DFT results

compound & symmetry & functional & formation energy from the elements [eV per atom] \\
\hline
V$_2$ScCs$_3$O$_8$ & No. 164 & r2SCAN & -2.8 \\